First-principles data

At the r2SCAN level, tetragonal CdZnS2 (P-4m2) shows a volume per atom of 22.2 Å^3/atom. At the LDA level, HfTiNbN3 (P-3m1) (P-3m1 order with 33% unlike pairs) shows a calculated band gap of 0.00 eV. At the PBEsol level, WC-type tantalum monoarsenide shows a DOS near E_F (about ±0.2 eV) of 0.151 states/eV per atom and an average Fermi velocity of 3.844 10⁵ m/s. According to PBE+U, rhombohedral Sr3ScNiO6 (R-3c) has a volume per atom of 13.7 Å^3/atom. At the vdW-DF-cx level, BaSrTi2O6 (Pmm2) (+1.5% uniaxial strain along [100]) (remark: doubtful) shows a directionally averaged hole effective mass (harmonic mean) of 1.152 m_0. At the SCAN level, hexagonal Cr3C2N (P-62m) (biaxial ε_∥ = +1.6%, (0001) plane) (remark: doubtful) shows a DOS near E_F (about ±0.2 eV) of 0.380 states/eV per atom, an E_strained − E_unstrained of 9.312 meV/atom and a direction-averaged in-plane stress σ_ip (positive for tension) of 11.59 GPa. At the RPBE level, zinc-blende SnC (F-43m) shows a volume per atom of 16.7 Å^3/atom. According to PBE, orthorhombic Al3PAs2 (C222) has an average electron effective mass of 0.31 m_0. At the LDA (VWN) level, hexagonal boron nitride (biaxial ε_∥ = +1.2%, (0001) plane) (remark: doubtful) shows a directionally averaged hole effective mass (harmonic mean) of 0.916 m_0. At the PBE level, monoclinic BaCu2As2 (C2/m) shows a mean bond length between the Cu site and its 4 nearest neighbours of 2.500 Å. At the AM05 level, Pb3S2Se (P-3m1) shows a lowest optical phonon frequency at Γ (imaginary shown as negative) of 48.75 cm⁻¹. According to PBE+D3, Sr2CaF6 (Immm) (+2.4% biaxial strain in the (001) plane) has an E_strained − E_unstrained of 7.198 meV/atom and a direction-averaged in-plane stress σ_ip (positive for tension) of 3.004 GPa. At the mBJ level, orthorhombic MgCdZn2O4 (Imm2) (remark: doubtful: the cells may differ in a second way, such as a distortion that only some of them made, so their differences needn't come from the stated change) shows an average electron effective mass of 0.34 m_0. At the PBE level, orthorhombic SnGeSi2O8 (Cmmm) (biaxial ε_∥ = -1.6%, (001) plane) shows a directionally averaged hole effective mass (harmonic mean) of 1.348 m_0, an E_strained − E_unstrained of 6.458 meV/atom and a direction-averaged in-plane stress σ_ip (positive for tension) of -6.717 GPa. At the LDA level, rhombohedral InAl7 (R-3m) shows a lattice parameter a of 2.895 Å, a lattice parameter c of 56.49 Å, a D_calc of 3.690 g/cm³ and a mean NN distance of 2.809 Å. According to HSE06@PBE, CsBiZr2O6 (P4/mmm) has a calculated E_g^dir of 4.013 eV.